Task: estimate the r²SCAN result for C40 TaSi2 [No. 181].
Answer: compliances at 0 K (S11 + S12) 2.41 1/TPa, compliances at 0 K (S13) -0.47 1/TPa and compliances at 0 K (S33) 2.27 1/TPa